{"compound": "Rb2ZnCdAs2", "space_group": "P-4m2", "method": "r2SCAN", "V/N [A^3/atom]": 28.0}
{"compound": "Cs₆TaNbSe₈", "space_group": "P4̄3m", "method": "r2SCAN", "V/N [A^3/atom]": 41.5}